Computed values

## amorphous InGaZnO4 of low density (5.53 g/cm³), Zn atom (bonded to 3 O; to 4 O without the defect; 2.94 Å from the defect) at interstitial H (charge -1; as a hydroxyl; nearest metals Ga at 2.3 Å, Zn at 2.6 Å, In at 2.8 Å, In at 2.8 Å and Zn at 2.9 Å)
r2SCAN results
remark: not checked against measurements; a learned potential made the glass; it may ionize in a larger cell; metals trap two of the electrons, and in HSE06 such forms are almost never as stable as charge +1; includes a lasting rearrangement of the glass; without the cell's charged background, about 0.2 eV higher per unit of positive charge; with the core hole its sign may differ
Zn 1s XPS binding energy shift (initial-state approximation) referenced to the mean of all Zn sites in the defect-free film: 0.34 eV
change in the atom's initial-state Zn 1s binding energy on introducing the defect: 0.39 eV

## amorphous indium zinc oxide with an atomic In:Zn ratio of 1:3, Zn atom (bonded to 4 O; 3.99 Å from the defect) at an O vacancy holding two H (charge 0; as two H on metals; the missing O was bonded to 3 In and 1 Zn; nearest metals In at 2.1 Å, Zn at 2.1 Å, In at 2.2 Å, In at 2.6 Å and Zn at 2.9 Å)
r2SCAN results
remark: not checked against measurements; a learned potential made the glass; with the core hole its sign may differ
Zn 1s XPS binding energy shift (initial-state approximation) referenced to the mean of all Zn sites in the defect-free film: 0.06 eV
change in the atom's initial-state Zn 1s binding energy on introducing the defect: -0.03 eV

## amorphous In-Ga-Zn oxide (In:Ga:Zn = 1:1:4), Zn atom (bonded to 5 O; to 4 O without the defect; 2.40 Å from the defect) at interstitial H (charge -1; as a hydroxyl; nearest metals Zn at 2.4 Å, Zn at 2.4 Å, Ga at 3.1 Å, In at 3.4 Å and Ga at 3.4 Å)
r2SCAN results
remark: not checked against measurements; a learned potential made the glass; metals trap two of the electrons, and in HSE06 such forms are almost never as stable as charge +1; without the cell's charged background, about 0.2 eV higher per unit of positive charge; with the core hole its sign may differ
Zn 1s XPS binding energy shift (initial-state approximation) referenced to the mean of all Zn sites in the defect-free film: -0.24 eV
change in the atom's initial-state Zn 1s binding energy on introducing the defect: -0.54 eV